First-principles data

Within r2SCAN+rVV10//rev-vdW-DF2, the reaction Ni(dmap)* → Ni(CH3N(CH3)CHCH(CH3)O)* + H* on Si-terminated NiSi2(111) (dmap: 1-dimethylamino-2-propoxide) (remark: the same calculation in rev-vdW-DF2 missed its lab check; the barrier may be too low, as DFT didn't follow the whole path) is found to have an E_TS − E_IS, with the adsorbed reactant as initial state of 1.95 eV.